Simulation summary

ωB97M-V//ωB97X-D3(BJ) run on the gas-phase dissociative electron attachment e⁻ + AlCl3(PH3) → AlCl2(PH3)⁻ (as loosely held pieces) + Cl (remark: not checked against measurements) finished: thermochemical threshold energy at 0 K = 3.16 eV
r2SCAN run on ZnInGaO4 [R3m], Sr on Ga's site finished: unpaired electrons (charge 0) = 1, unpaired electrons (charge -1) = 0.0